Computed values

With PET-MAD, by classical dynamics, we obtain for KAgF$_{2}$ (I4$_{1}$/amd) (element: K, temperature: 600, vacancies: 2) (remark: an upper limit) a log₁₀ of the potassium self-diffusion coefficient (or its upper limit) from molecular dynamics with a universal machine-learning potential at 600 K with 2% of K sites vacant of -6.82 cm²/s and a log10 partial ionic conductivity of potassium at 600 K with 2% of K sites unoccupied (MD with a universal ML force field, value or upper bound) of -2.19 S/cm.

Calculations on monoclinic KTi2VO6 (potassium titanium vanadium oxide) (No. 12) (element: K, temperature: 600, vacancies: 2) with PET-OMat, by classical dynamics (remark: an upper limit) yield a log₁₀ of the potassium self-diffusion coefficient (or its upper limit) from molecular dynamics with a universal machine-learning potential at 600 K with 2% of K sites vacant of -4.15 cm²/s and a log10 partial ionic conductivity of potassium at 600 K with 2% of K sites unoccupied (MD with a universal ML force field, value or upper bound) of 1.16 S/cm.